| formula | system | functional | shortest nonbonded Ta···O distance between adsorbate Ta and surface O [Å] | maximum adsorption-induced Ta–Cl bond length change [Å] |
|---|---|---|---|---|
| TaCl5 adsorbed on bare α-quartz SiO2(0001), closed by siloxane bridges | coverage 0.70 per nm², intact | r2SCAN+rVV10 | 3.38 | -0.035 |